DFT results

Li₂CdSe₂ (space group No. 115)
functional: HSE06
calculated band gap: 2.50 eV

GaSiSe₃ (space group No. 148)
functional: HSE06+D3
calculated band gap: 1.67 eV

Cs₂BiH (space group No. 63)
functional: G0W0 with spin-orbit coupling
calculated band gap: 1.58 eV

dibarium titanate (space group No. 63)
functional: r2SCAN+rVV10
calculated band gap: 2.36 eV

sodium metaniobate (space group No. 161)
functional: HSE06
calculated band gap: 4.30 eV
measured: NaNbO3 (Pbcm): band gap 3.48 eV

BaAlH₅ (space group No. 33)
functional: r2SCAN+rVV10
calculated band gap: 3.11 eV

Li₂IrSn (space group No. 216)
functional: r²SCAN
calculated band gap: 0.00 eV

LuCl3 (space group Cmcm), start: r²SCAN
functional: GW (G0W0@r2SCAN)
calculated band gap: 6.25 eV

chalcopyrite MgSnP₂, start: r²SCAN
functional: GW (G0W0@r2SCAN)
calculated band gap: 2.31 eV

Na3VO3S (space group R3c)
functional: HSE06
calculated band gap: 4.36 eV

RbBr3 (space group R-3m)
functional: r2SCAN+rVV10
calculated band gap: 2.16 eV

SrMgSn₂O₆ (space group No. 146)
functional: HSE06
calculated band gap: 4.81 eV